Simulation summary

We ran LAK on r2SCAN geometries on an In atom (bonded to 5 O; 3.10 Å from the defect) at interstitial H (charge +1; as a hydroxyl; nearest metals Ga at 2.5 Å, In at 2.7 Å, In at 2.7 Å, Ga at 2.8 Å and In at 3.1 Å) in non-crystalline In-Ga oxide of metal composition In:Ga = 1:1 (remark: such values missed their lab check, which had only other elements; a learned potential made the glass; the sign means little, as η is near 1) and found that its nuclear quadrupole interaction constant C_Q(¹¹⁵In) is 260 MHz.
We ran LAK on r2SCAN geometries on an In atom (bonded to 5 O; to 6 O without the defect; 2.58 Å from the defect) at an O vacancy (charge +2; the missing O was bonded to 2 In, 1 Ga and 1 Zn; nearest metals In at 2.5 Å, Zn at 2.5 Å, In at 2.6 Å, Ga at 3.1 Å and Ga at 3.1 Å) in amorphous multicomponent oxide with In, Ga and Zn cations in a mole ratio of 3:2:1 (remark: such values missed their lab check, which had only other elements; a learned potential made the glass) and found that its nuclear quadrupole interaction constant C_Q(¹¹⁵In) is 198 MHz.
We ran r2SCAN on an In atom (neighbours O at 2.10, 2.21, 2.23, 2.35 and 2.40 Å; H at 1.81 Å; nearest metal Zn at 2.95 Å; 1.81 Å from the defect) at an O vacancy with one H 2.2 Å away (charge -1; as H on metal; the missing O was bonded to 2 In and 1 Zn; the metals nearest to the vacant site are In at 1.6 Å, Zn at 1.7 Å, In at 2.4 Å, Ga at 3.3 Å and In at 3.5 Å) in amorphous In-Ga-Zn oxide (In:Ga:Zn = 3:1:1) (remark: such values missed their lab check, which had only other elements; a learned potential made the glass; it may ionize in a larger cell; metals trap two of the electrons, and in HSE06 such forms are almost never as stable as charge +1) and found that its nuclear quadrupole interaction constant C_Q(¹¹⁵In) is -346 MHz and its asymmetry ηQ of the quadrupole coupling tensor is 0.45.
When an In atom (bonded to 6 O at 2.13 to 2.29 Å) in amorphous multicomponent oxide with In, Ga and Zn cations in a mole ratio of 2:3:1 (defect-free, quenched sample 6) is calculated with r2SCAN with semicore states (remark: such values missed their lab check, which had only other elements; a learned potential made the glass), the nuclear quadrupole interaction constant C_Q(¹¹⁵In) is 109 MHz.
When an In atom (bonded to 5 O; to 6 O without the defect; 2.23 Å from the defect) at an O vacancy (charge 0; the missing O was bonded to 4 In; nearest metals In at 1.7 Å, In at 2.2 Å, In at 2.4 Å, In at 2.8 Å and In at 3.3 Å) in amorphous In-Ga oxide (In:Ga = 3:1) is calculated with r2SCAN (remark: such values missed their lab check, which had only other elements; a learned potential made the glass; it may ionize in a larger cell), the nuclear quadrupole interaction constant C_Q(¹¹⁵In) is 182 MHz and the asymmetry ηQ of the quadrupole coupling tensor is 0.66.
We ran LAK on r2SCAN geometries on an In atom (bonded to 5 O; 3.56 Å from the defect) at an O vacancy holding two H (charge 0; as two H on metals; the missing O was bonded to 2 In and 2 Zn; nearest metals In at 2.1 Å, Zn at 2.2 Å, Zn at 2.4 Å, In at 2.8 Å and Zn at 3.0 Å) in amorphous In-Zn oxide (In:Zn = 1:2) (remark: such values missed their lab check, which had only other elements; a learned potential made the glass; includes a lasting rearrangement of the glass; the sign means little, as η is near 1) and found that its nuclear quadrupole interaction constant C_Q(¹¹⁵In) is -227 MHz.
When an In atom (bonded to 5 O; 3.22 Å from the defect) at interstitial H (charge -1; as a hydroxyl; nearest metals Zn at 2.6 Å, In at 2.6 Å, In at 2.7 Å, In at 2.8 Å and In at 2.8 Å) in amorphous In-Zn oxide (In:Zn = 5:1) is calculated with r2SCAN (remark: such values missed their lab check, which had only other elements; a learned potential made the glass; it may ionize in a larger cell; metals trap two of the electrons, and in HSE06 such forms are almost never as stable as charge +1; includes a lasting rearrangement of the glass; the sign means little, as η is near 1), the nuclear quadrupole interaction constant C_Q(¹¹⁵In) is 126 MHz and the asymmetry ηQ of the quadrupole coupling tensor is 0.94.
We ran r2SCAN with semicore states on an In atom (bonded to 5 O at 2.10 to 2.17 Å) in non-crystalline In-Ga oxide of metal composition In:Ga = 2:1 (defect-free, quenched sample 7) (remark: such values missed their lab check, which had only other elements; a learned potential made the glass) and found that its nuclear quadrupole interaction constant C_Q(¹¹⁵In) is 246 MHz.
When an In atom (bonded to 5 O at 2.09 to 2.29 Å) in non-crystalline In-Ga oxide of metal composition In:Ga = 1:2 (defect-free, quenched sample 4) is calculated with LAK on r2SCAN geometries (remark: such values missed their lab check, which had only other elements; a learned potential made the glass), the nuclear quadrupole interaction constant C_Q(¹¹⁵In) is -251 MHz.
When an In atom (bonded to 5 O at 2.05 to 2.31 Å) in amorphous In-Zn oxide (In:Zn = 2:1) (defect-free, quenched sample 8) is calculated with LAK on r2SCAN geometries (remark: such values missed their lab check, which had only other elements; a learned potential made the glass), the nuclear quadrupole interaction constant C_Q(¹¹⁵In) is 239 MHz.
We ran LAK on r2SCAN geometries on an In atom (bonded to 6 O; to 5 O without the defect; 2.52 Å from the defect) at interstitial H (charge +1; as a hydroxyl; nearest metals In at 2.5 Å, In at 2.5 Å, In at 2.8 Å, In at 3.0 Å and In at 3.3 Å) in amorphous multicomponent oxide with In, Ga and Zn cations in a mole ratio of 4:1:1 (remark: such values missed their lab check, which had only other elements; a learned potential made the glass) and found that its nuclear quadrupole interaction constant C_Q(¹¹⁵In) is 269 MHz.
We ran r2SCAN on an In atom (bonded to 5 O; to 6 O without the defect; 2.83 Å from the defect) at interstitial H (charge +1; as a hydroxyl; nearest metals In at 2.5 Å, In at 2.6 Å, In at 2.7 Å, In at 2.8 Å and In at 3.0 Å) in In2O3 in the amorphous state (remark: such values missed their lab check, which had only other elements; a learned potential made the glass) and found that its nuclear quadrupole interaction constant C_Q(¹¹⁵In) is -363 MHz and its asymmetry ηQ of the quadrupole coupling tensor is 0.22.
When an In atom (bonded to 5 O; 3.07 Å from the defect) at an O vacancy with one H 2.8 Å away (charge -1; as H on metal; the missing O was bonded to 3 In; the metals nearest to the vacant site are In at 1.9 Å, In at 2.0 Å, In at 2.5 Å, In at 3.1 Å and In at 3.2 Å) in amorphous In-Ga-Zn oxide (In:Ga:Zn = 4:2:3) is calculated with r2SCAN (remark: such values missed their lab check, which had only other elements; a learned potential made the glass; metals trap two of the electrons, and in HSE06 such forms are almost never as stable as charge +1), the nuclear quadrupole interaction constant C_Q(¹¹⁵In) is -224 MHz and the asymmetry ηQ of the quadrupole coupling tensor is 0.71.
When an In atom (bonded to 6 O at 2.10 to 2.40 Å) in amorphous In-Ga-Zn oxide (In:Ga:Zn = 5:1:3) (defect-free, quenched sample 5) is calculated with LAK on r2SCAN geometries (remark: such values missed their lab check, which had only other elements; a learned potential made the glass), the nuclear quadrupole interaction constant C_Q(¹¹⁵In) is -84 MHz.
We ran r2SCAN on an In atom (with a share of the trapped electrons; neighbours O at 2.10, 2.20, 2.24 and 2.26 Å; nearest metal In at 2.75 Å; 2.78 Å from the defect) at an O vacancy holding one H (charge -1; as H on metal; the missing O was bonded to 4 In; nearest metals In at 2.0 Å, In at 2.4 Å, Zn at 2.6 Å, In at 2.8 Å and In at 2.8 Å) in amorphous multicomponent oxide with In, Ga and Zn cations in a mole ratio of 10:1:1 (remark: such values missed their lab check, which had only other elements; a learned potential made the glass; it may ionize in a larger cell; metals trap two of the electrons, and in HSE06 such forms are almost never as stable as charge +1; includes a lasting rearrangement of the glass) and found that its nuclear quadrupole interaction constant C_Q(¹¹⁵In) is -262 MHz and its asymmetry ηQ of the quadrupole coupling tensor is 0.20.